First-principles data

PBEsol predicts that S substituting for F (2-fold site) in Zn2SiF8 in C2/m (1 in 24) has a substitution energy E_sub of 5.23 eV.

HSE06 predicts that NaScP2S6 in Fdd2 has a theoretical widest band gap in the vicinity of the Fermi level of 3.760 eV and a theoretical energy gap between occupied and unoccupied states of 3.760 eV.

HSE06 predicts that Tl3SeF(010) surface in #11 (8.5 Å thick film) has a theoretical minimum direct band gap of 2.334 eV.

r²SCAN gives V2Ru3Ge2(11-20) surface in #160 (10.4 Å thick film) a surface energy σ of 2.27 J/m2.

HSE06 predicts that a neutral As vacancy (site 1 of 2) in Al4NAs3 in C2 (48-atom cell) has an average DOS within approximately ±0.4 eV of the Fermi level of 0.065 states/eV per atom.

r²SCAN predicts that the (0001) surface of Fe3As in P63/mmc (6.3 Å film) has a vacuum work function of 4.53 eV.

PBEsol predicts that Ba3Sr3Ca in #176 has a lowest zone-center optical phonon frequency (negative if imaginary) of 38.54 cm^-1.

optB88-vdW gives a sodium-on-magnesium substitution in MgPt3O6 in #65 (1 of 6 replaced) (remark: doubtful: it includes the strain energy of another functional's geometry) a substitution energy E_sub of 2.58 eV.

PBEsol predicts that PtAu2(10-10) surface in #164 (12.2 Å thick film) has an average DOS within approximately ±0.2 eV of the Fermi level of 0.505 states/eV per atom.

r²SCAN predicts that SrY2Ni4Ga2(110) surface in #12 (7.6 Å thick film) has a theoretical bandgap of 0.00 eV.

HSEsol predicts that FePt4Ni3(100) surface in #139 (3.8 Å thick film) has a theoretical bandgap of 0.00 eV.

PBEsol predicts that the (100) surface of BaZn2AlGe in I4mm (8.9 Å film) has a surface energy σ of 0.88 J/m2.

SOGGA gives La5In3(101) surface in #140 (13.8 Å thick film) an average DOS within approximately ±0.2 eV of the Fermi level of 1.253 states/eV per atom.

PBEsol predicts that Cr substituting for Ge in kesterite Cu2ZnGeS4 in I-4 (1 in 4) has a net spin magnetization integrated over the cell of 1.998 μB and a largest atomic spin magnetic moment of 2.070 μB.

PBEsol predicts that a neutral bismuth antisite on the copper site (4-fold site) in Cu7BiO12 in #204 (periodic cell with 40 atoms) has an average DOS within approximately ±0.4 eV of the Fermi level of 0.403 states/eV per atom.

r2SCAN+SOC predicts that CaY3Si8 in #115 has an average DOS within approximately ±0.4 eV of the Fermi level of 0.327 states/eV per atom.